DD-PBE0 on HSE06 geometries gives a pair made of Mg replacing Si and a C self-interstitial in 4H-SiC (4H polytype, quasi-cubic silicon site, -1 charge state, spin-1/2, approximately Cs symmetry) a total spin population on the C atoms of 0.76 electrons, a total spin population on the Mg atoms of 0.00 electrons and a total spin population on the Si atoms of 0.24 electrons.